r2SCAN meta-GGA run on hexagonal MnC2 (space group P6/mmm), lattice fixed to that of MnB2 finished: DOS within ~0.4 eV of E_F = 0.522 states/eV per atom, Γ-point frequency of the computational cell's topmost phonon branch = 474.4 cm⁻¹, largest local magnetic moment (spin contribution) = 3.555 μ_B
PET-OMat-S (machine-learned potential) run on hexagonal CrAs2 (space group P63/mmc) (remark: without LO-TO splitting) finished: ω_max(Γ) = 360 cm⁻¹